{"compound": "ordered Ti0.5Zr0.5Se1.5Te0.5", "space_group": "P3m1", "method": "rVV10", "formation energy per atom [eV per atom]": -1.05}
{"compound": "BaCaZnIn", "space_group": "F-43m", "method": "SCAN+rVV10", "remark": "doubtful: it includes the strain energy of another functional's geometry", "formation energy per atom [eV per atom]": -0.37}
{"compound": "CuAl3As2Se2", "space_group": "P-4m2", "method": "GGA-PBEsol", "formation energy per atom [eV per atom]": -0.51}
{"compound": "ScC3O6H3", "space_group": "R3m", "method": "DFT-LDA", "remark": "doubtful: it includes the strain energy of another functional's geometry", "formation energy per atom [eV per atom]": -1.57}
{"compound": "In3AlP3As", "space_group": "Pmm2", "method": "r²SCAN", "formation energy per atom [eV per atom]": -0.45}
{"compound": "YNi4Cu", "space_group": "F-43m", "method": "revTPSS", "remark": "doubtful: it includes the strain energy of another functional's geometry", "formation energy per atom [eV per atom]": -0.24}
{"compound": "SrMo2Si2C", "space_group": "P4/mmm", "method": "r²SCAN", "formation energy per atom [eV per atom]": -0.33}
{"compound": "Cd3SeTe2", "space_group": "Imm2", "method": "PET-OMAD-S+D3(BJ) (machine-learned potential)", "formation energy per atom [eV per atom]": -0.33}